First-principles data

With r2SCAN ΔSCF on r2SCAN+rVV10 geometries, we obtain for a surface Cu atom (bonded to 8 Cu, and to O of the adsorbate; 0.1 Å above the adsorbate-free surface's top heavy atom; one of 4 alike) beside intact adsorbed O2 on Cu(100) (clean surface) (adsorbed at a surface density of 0.99 × 10¹⁴ per cm²) a Cu 2p3/2 binding energy (referenced to the Fermi level, calibrated to one measured line) of 932.30 eV, an E_B(Cu 2p3/2) − E_B(substrate Cu 2p3/2) of -0.50 eV, a Cu 2p3/2 BE shift from the substrate line (initial-state part only) of -0.46 eV and a Cu 2p3/2 XPS shift due to final-state effects, measured from the substrate's own peak of -0.04 eV.
With PBEsol ΔSCF on r2SCAN+rVV10 geometries, we obtain for a surface Cu atom (bonded to O, and to Cl of the adsorbate; 0.7 Å below the adsorbate-free surface's top heavy atom; Cu-O 1.88 Å, Cu-adsorbate Cl 2.23 Å) beside reacted Si(nPr)Cl3 (split into C3H7Cl2Si (on Cu and O) and Cl (on Cu)) on bare Cu2O(111) (coverage 0.81 per nm²) (remark: its lab check passed, but had no case like this; another termination may be more stable; the surface is metastable, as it has a lower form; includes a rearrangement of the slab; its calibration, in a metal, may not carry over; other products may be lower; less sure for a transition metal in a compound) a Cu 2p3/2 binding energy (referenced to the vacuum level of the adsorbate-free surface, calibrated to one measured line) of 937.79 eV.